First-principles data

Within GGA-PBE, orthorhombic Zr3Co3Ga2Si (Amm2, #38) is found to have a magnetic moment of 0.00 μB per atom.

Within GGA-PBE, cubic Hf3Au (Pm-3n, #223) is found to have a volume of 20.5 Å³ per atom.

Within r²SCAN, tetragonal Ta2Nb3Os4 (I4/mmm, #139) is found to have a density of 15.76 g/cm³, a cohesive energy of 7.77 eV/atom and a states at Fermi level of 0.62 per eV per atom.

tetragonal KAgCuSe2 (I-4m2, #119) was studied in r²SCAN, where its volume equals 23.5 Å³ per atom.

Within r²SCAN, tetragonal EuY2S4 (I-42d, #122) (remark: the magnetic order is undecided) is found to have a largest atomic moment of 6.75 μB, a magnetisation of 0.54 T and a lead of parallel spins over the best other order of 0.0 meV per magnetic atom.

hexagonal NaSrP (P-62m, #189) was studied in HSEsol, where its calculated band gap equals 2.00 eV.

MnFeCrS4 (Imma) was studied in r²SCAN, where its volume equals 17.9 Å³ per atom.

Within r²SCAN+U, triclinic Li7CuFe2O10 (P-1, #2) is found to have a largest atomic moment of 2.55 μB, a magnetisation of 0.00 T and a lead of parallel spins over the best other order of -17 meV per magnetic atom.

tetragonal NiCu3Sb2 (P-4m2, #115) was studied in r²SCAN, where its shear modulus equals 42 GPa and its Young's modulus equals 112 GPa.

trigonal Mg2Al2SbSe5 (P-3m1, #164) was studied in r²SCAN+rVV10, where its formation energy equals -1.07 eV per atom.

monoclinic Sr2NbMoO6 (P21/c, #14) was studied in r²SCAN+rVV10, where its volume equals 12.9 Å³ per atom.

orthorhombic KNiVSe3 (Cmcm, #63) was studied in r²SCAN (remark: the magnetic order is undecided), where its magnetic moment equals 0.06 μB per atom.

Within r²SCAN+rVV10, trigonal Sr4Ag2C6Se5 (P321, #150) is found to have a volume of 20.6 Å³ per atom.

LiCrMoCl7 (Pc) was studied in r²SCAN, where its largest atomic moment equals 2.68 μB, its magnetisation equals 0.13 T and its lead of parallel spins over the best other order equals -92.6 meV per magnetic atom.

trigonal MoHg2P2S2 (P-3m1, #164) was studied in r²SCAN+rVV10, where its magnetic moment equals 0.00 μB per atom.

Within GGA-PBE, rhombohedral AgCl6 (R-3, #148) is found to have a density of 1.56 g/cm³, an energy above competing phases of 137 meV/atom, a cohesive energy of 1.61 eV/atom and a states at Fermi level of 0.39 per eV per atom.